Computed values

Task: estimate the optB88-vdW//rev-vdW-DF2 result for H2 on acac-precovered Rh(111) (2.5 acac/nm²) (1.57 nm² cell, acac: acetylacetonate) (remark: the same calculation in rev-vdW-DF2 missed its lab check on clean surfaces).
Answer: chemisorption or physisorption energy (negative if bound) -0.29 eV

Task: estimate the r2SCAN-D4/SMD//B3LYP-D4 with 12 explicit outer waters result for the aqueous equilibrium [WO2(C2H4NO2)(OH)(H2O)] + C2H5NO2 ⇌ [WO2(C2H4NO2)(C2H5NO2)(OH)] + H2O (ligand, in any protonation state: glycinate) (remark: not checked against measurements, and ωB97M-V/SMD's mean absolute error on binding constants is 1.8 log units).
Answer: log K at 25 °C -2.7